| formula | system | functional | remark | result |
|---|---|---|---|---|
| bare (0001) face of ruthenium | reaction Ru(EtCp)(dmpd) → C14H19Ru* + H* (by C-H scission; Ru(EtCp)(dmpd) = (2,4-dimethylpentadienyl)(ethylcyclopentadienyl)ruthenium), in-plane cell area 1.01 nm² | RPBE//r2SCAN+rVV10 | not checked against measurements | annealed-surface reaction energy, separated reactants to adsorbed products 0.53 eV |
| lone iridium adatom at an A step on Ir(111) whose edge has antimony in every second site | - | r2SCAN+rVV10 | this method missed its lab check on metal adatoms; the added element's arrangement is assumed; one such structure, met by chance | adsorption energy from the isolated gas-phase atom, surface-incorporated or rearranged configuration -8.342 eV |